Computed values

BaGeN in R-3m; r2SCAN; density: 4.942 g/cm³; mean distance to the nearest neighbour: 2.540 Å; lattice constant a: 4.204 Å; lattice constant c: 29.50 Å; mean distance from the N site to its 7 nearest neighbours: 2.758 Å
orthorhombic Co₂C in Pnnm, biaxially strained by -2.25% in the (001) plane; HSE06; lowest optical phonon at the zone centre (negative if imaginary): 158.3 cm⁻¹
trigonal In₂Al₂AsBi₃ in P3m1; r2SCAN; lowest optical phonon at the zone centre (negative if imaginary): 23.43 cm⁻¹
hexagonal Hf₂S in P6₃/mmc, biaxially strained by -2.4% in the (10-10) plane; mBEEF; volume: 18 Å³/atom